According to r2SCAN ΔSCF, a Ga atom (neighbours O at 1.89, 1.90, 1.95, 2.02 and 2.03 Å; nearest metal Zn at 2.86 Å; 3.19 Å from the defect) at interstitial H (charge +1; as a hydroxyl; nearest metals Ga at 2.6 Å, In at 2.6 Å, Zn at 2.6 Å, Zn at 2.9 Å and Ga at 3.2 Å) in amorphous InGaZnO<sub>4</sub> (a-InGaZnO<sub>4</sub>) (remark: not checked against measurements; a learned potential made the glass; includes a lasting rearrangement of the glass; without the cell's charged background, about 0.2 eV higher per unit of positive charge) has an E<sub>B</sub>(Ga 2p) − ⟨E<sub>B</sub>(Ga 2p, defect-free film)⟩ of -0.11 eV.